When Cu$_{3}$Fe$_{2}$Ni$_{5}$ [P4/mmm] is calculated with WC, the density of states within about 0.2 eV of the Fermi level is 1.015 states/eV per atom, the spin polarisation near the Fermi level is -57.68 % and the largest spin moment on one atom is 2.874 μB.